At the r²SCAN+rVV10 level, PtRu₅CoW₅ (Imm2, No. 44) shows a calculated band gap of 0.00 eV. According to DFT-PBEsol, CoNbRu$_3$Ta$_3$ (No. 38) (+1.5% shear strain between [100] and [001]) has a calculated band gap of 0.00 eV. At the DFT-HSE06 level, CN (Pnnm) shows a calculated band gap of 5.36 eV. At the LDA (VWN) level, Au$_6$PdSn (No. 139) shows a calculated band gap of 0.00 eV. At the CAM-B3LYP level, In3AlP2Sb2 (P-4m2) shows a calculated band gap of 3.27 eV. According to DFT-PBEsol, Am$_2$BrClO$_2$ (No. 99) (+3% biaxial strain in the (100) plane, other dimensions held) (remark: doubtful) has a calculated band gap of 0.00 eV. At the DFT-r2SCAN level, Pd3InSn2Sb6 (R-3) shows a calculated band gap of 0.00 eV. According to MN12-SX, AuLaO$_2$ (No. 58) (+1.5% biaxial strain in the (010) plane, other dimensions held) has a calculated band gap of 3.53 eV. According to r²SCAN+rVV10, In3BN3Sb (P3m1) has a calculated band gap of 0.00 eV. At the PBEsol0 level, PtSe$_{10}$Sn$_2$Zr$_2$ (No. 156) (remark: doubtful: the step to a band edge, which was taken from another method's bands, may not hold here) shows a calculated band gap of 1.15 eV. According to DFT-HSE06, HgIn2PbI3Cl (P1) (Cm order with 37% unlike pairs) has a calculated band gap of 1.63 eV. At the MS-B86bl level, Mg$_2$Pt$_9$Ru (No. 123) shows a calculated band gap of 0.00 eV. At the AM05 level, BaNi$_3$ (No. 166) (+3% biaxial strain in the (0001) plane, other dimensions held) shows a calculated band gap of 0.00 eV. At the PBEsol+U level, Mg2GeO4 (I-42d) shows a calculated band gap of 3.26 eV. Measurements on Mg2GeO4 (spinel, Fd-3m) find an optical gap of 5.1 eV (film, spectroscopic ellipsometry). According to DFT-HSE06, OSn$_2$Ti$_5$Zr (No. 8) has a calculated band gap of 0.00 eV. According to evGW0@r²SCAN, AlAsInP (No. 8) has a calculated band gap of 2.04 eV.